First-principles data

* Ge located at the Σ5 (001) twist grain boundary of fcc Cu, solute concentration at the boundary of 1 atom/0.64 nm²: r²SCAN (remark: this method missed its lab check) segregation energy from a substitutional site in bulk Cu (negative if bound) (most stable site) -0.25 eV